First-principles data

LAK on r2SCAN geometries run on amorphous In-Ga oxide (In:Ga = 2:1), In atom (bonded to 4 O; 3.43 Å from the defect) at an O vacancy holding one H (charge -1; as H on metal; the missing O was bonded to 4 In; nearest metals In at 2.0 Å, In at 2.2 Å, In at 2.4 Å, In at 2.6 Å and Ga at 3.4 Å) (remark: such values missed their lab check, which had only other elements; a learned potential made the glass; it may ionize in a larger cell; metals trap two of the electrons, and in HSE06 such forms are almost never as stable as charge +1; includes a lasting rearrangement of the glass) finished: nuclear quadrupole interaction constant C_Q(¹¹⁵In) = -121 MHz